Computed values

IGZO (InGaZnO4) in P2/m, N_O center, with its cations ordered, on the O site with 2 Ga + 2 Zn neighbours at a mean 1.99 Å, net spin 2 μB at charge +3 and 1 μB at charge +2 by r²SCAN (remark: one charge is never the lowest (negative U); the spin is unsure; such values missed their lab check) -> effective phonon energy ħΩ in charge state +3, along the +3/+2 configuration coordinate 20 meV, energy released on relaxing charge state +2 from the equilibrium geometry of charge state +3 to its own 1.39 eV, electron–phonon coupling strength (Huang–Rhys factor) in charge state +2, from the geometry of charge state +3 54, effective phonon energy ħΩ in charge state +2, along the +3/+2 configuration coordinate 22 meV
ruthenium aluminide (RuAl) in Pm-3m, freestanding 1.9 nm (110) film, 9 atomic layers, with 7.9 F atoms/nm² adsorbed in an ordered layer on the top face, 300 K, current along [1-10] by r²SCAN (remark: not checked against measurements; for the clean film: magnetic here, unlike the bulk, perhaps spuriously; for the clean film: functionals differ widely on its moments) -> ballistic conductance ratio G/G_clean (same crystallographic direction) 0.909